DFT results

According to r2SCAN + SOC, Au4AgTi (space group Pmmm) has a m_orb(Ti) for M ∥ c of 0.047 Bohr magnetons and a Ti orbital moment for magnetization along the b axis of 0.035 Bohr magnetons.

According to r2SCAN+rVV10, I4mm Pb2ZrTiO6(100) [perovskite (110)] on P31c Ge3N4(10-10) has an interface separation energy of 1.86 J m⁻² and an interface dipole of -2.10 eV.

According to r2SCAN+rVV10, Cs3Sm3NpS8 (space group R-3m) (remark: 4f levels left out) has a formation energy per atom including spin-orbit coupling of -2.094 eV per atom.

According to HSE06, I-42d ZnSnAs2(100) on P-4m2 AlInAs2(001) [zincblende (100)], fit 3 (remark: not checked against measurements) has a valence-band edge of ZnSnAs2 above that of AlInAs2 of 0.29 eV.

According to r2SCAN+rVV10, tetragonal BaAu2O4(112) deposited on cubic GaP(110) has an interface separation energy of 2.24 J m⁻² and an interface dipole of 0.37 eV.

According to r2SCAN with HSE06 band edges, tungsten on the tantalum site in T-yttrium tantalate (space group I41/a) (in the growth that favours it most) has a defect formation energy at the valence band maximum (q = +1) of -3.68 eV, a defect formation energy at the valence band maximum (q = 0) of 0.56 eV and a defect formation energy at the valence band maximum (q = -1) of 5.46 eV.

At the r2SCAN+rVV10 shifted to the HSE06 gap level, C15H10BrFO (space group P-1) shows an Abbe number (ν_d) of 9.1.

At the r2SCAN level, ZnAu2AgCa2 (space group Ibam) shows a gold electric field gradient (V_zz) of -3.20 ×10²¹ V/m², an Au quadrupolar asymmetry parameter η_Q of 0.72, an Au quadrupolar coupling magnitude of 42.3 MHz and a highest zero-field quadrupole resonance frequency of the Au nuclei of 22.9 MHz.

At the r2SCAN level, InGaP2(001) with a Pd3P overlayer shows an interfacial energy per unit area (γ_int) of 0.57 J m⁻².

At the r2SCAN+rVV10 with HSE06 band edges level, the cubic SnF3(100)/cubic PbSe(100) heterojunction (remark: this method missed its lab check) shows a conduction-band edge of SnF3 above that of PbSe of 0.35 eV.

At the r2SCAN with HSE06 band edges level, Al on Ge's site in Li2CaGeO4 (space group I-42m) (in the growth that favours it most) shows a defect formation energy at the valence band maximum (q = 0) of 1.50 eV and a defect formation energy at the valence band maximum (q = -1) of 3.31 eV.

According to r2SCAN+rVV10, the 237Np Mössbauer spectrum of NpRbS3 (space group Pm-3m) has an isomer shift (IS) at the Np site relative to NpAl2 of -17 mm/s and a Np quadrupole interaction eQV_zz of 0.00 mm/s.

At the r2SCAN level, Sn2Ni6Ca3 (space group Im-3m) shows a shortest Ni–Sn distance of 2.55 Å and a shortest Ca–Ni distance of 2.81 Å.

At the r2SCAN level, PrPt2 (space group Fd-3m) shows a platinum electric field gradient (V_zz) of -22.2 ×10²¹ V/m² and a Pt quadrupolar asymmetry parameter η_Q of 0.00.

According to r2SCAN+rVV10 with HSE06 band edges, fluorine on the oxygen site in vanadium pentoxide (space group Cmcm) (site 8f at 0 0.04 0.12, in equilibrium with the phases into which the crystal would decompose) has a formation energy with the Fermi level at midgap of 0.26 eV.

According to r2SCAN+U+rVV10, MnHg2CsCl8 (space group P-1) has a mercury electric field gradient (V_zz) of -53.8 ×10²¹ V/m² and a Hg quadrupolar asymmetry parameter η_Q of 0.17.

According to r2SCAN, Sr4PtAu (space group P4/mmm) has a gold electric field gradient (V_zz) of -2.14 ×10²¹ V/m², an Au quadrupolar asymmetry parameter η_Q of 0.00, an Au quadrupolar coupling magnitude of 28.3 MHz and a highest zero-field quadrupole resonance frequency of the Au nuclei of 14.1 MHz.

At the r2SCAN + SOC level, Co2Zr2Sc (space group P4/mbm) shows an anisotropy constant K of -0.34 MJ/m³ and a magneto-crystalline anisotropy energy E_MCA of -0.095 meV per magnetic atom.

At the r2SCAN level, the neutral aluminum vacancy in Heusler AlHfPd2 (space group Fm-3m) (Al-rich) (remark: ends as Pd on Al's site beside a vacancy of Pd) shows an energy of formation of 1.36 eV.

At the r2SCAN level, AuZr2P (space group R-3m) shows a gold electric field gradient (V_zz) of -27.4 ×10²¹ V/m² and an Au quadrupolar asymmetry parameter η_Q of 0.00.

According to r2SCAN with HSE06 band edges, vanadium on the rhodium site in zinc rhodium oxide spinel has a (0/-1) acceptor level below the conduction band of 0.13 eV.

According to r2SCAN, NbPtZn (space group Immm) has a Nb quadrupolar asymmetry parameter η_Q of 0.68, a platinum electric field gradient (V_zz) of 17.7 ×10²¹ V/m² and a Pt quadrupolar asymmetry parameter η_Q of 0.63.

According to r2SCAN, FeRuIrGe (space group F-43m) has a Pugh's ductility index (B/G) of 2.72.

According to r2SCAN with HSE06 band edges, nickel on the lutetium site in BiLuO3 (space group Pnma) has a classical hole capture barrier from the configuration coordinate diagram (initial charge -3) of 0.29 eV.

At the r2SCAN with HSE06 band edges level, niobium on the zirconium site in orthorhombic zirconium tungsten phosphate (remark: further charges may be stable) shows a classical hole capture barrier from the configuration coordinate diagram (initial charge 0) of 2.74 eV.

At the r2SCAN with HSE06 band edges level, sulfur on the nitrogen site in VBa2N3 (space group Cmce) (site 8f at 0 0.1 0.37, in the growth that favours it most) (remark: further charges may be stable) shows a formation energy with the Fermi level at midgap of 0.97 eV.

According to r2SCAN, AuPt2Si4 (space group R-3m) has a platinum electric field gradient (V_zz) of 11.0 ×10²¹ V/m², a Pt quadrupolar asymmetry parameter η_Q of 0.00, a gold electric field gradient (V_zz) of -23.1 ×10²¹ V/m², an Au quadrupolar asymmetry parameter η_Q of 0.00, an Au quadrupolar coupling magnitude of 305 MHz and a highest zero-field quadrupole resonance frequency of the Au nuclei of 152 MHz.

According to r2SCAN+rVV10, HgBiCsTe3 (space group Cmcm) has a mercury electric field gradient (V_zz) of -12.5 ×10²¹ V/m², a Hg quadrupolar asymmetry parameter η_Q of 0.66, a Hg quadrupolar coupling magnitude of 117 MHz and a highest zero-field quadrupole resonance frequency of the Hg nuclei of 62.8 MHz.

At the r2SCAN level, the 197Au Mössbauer spectrum of AuScY2 (space group Imm2) shows a nuclear quadrupole splitting of Au of -1.66 mm/s, a gold electric field gradient (V_zz) of -15.4 ×10²¹ V/m² and an Au quadrupolar asymmetry parameter η_Q of 0.31.

At the r2SCAN level, Bi2AlSc6 (space group P-62m) shows a magnon stiffness constant D of 525 meV Å² and a micromagnetic exchange stiffness of 5.5 pJ/m.

At the r2SCAN level, IrBaGe (space group P213) shows an Ir quadrupolar coupling magnitude of 510 MHz and a highest zero-field quadrupole resonance frequency of the Ir nuclei of 255 MHz.

At the r2SCAN level, diffusion of oxygen-site fluorine via oxygen vacancies in wurtzite beryllium oxide (charge state +1) (remark: only the highest hops were relaxed with spin polarisation) shows a migration barrier at least along [1 2 0] of 4.62 eV.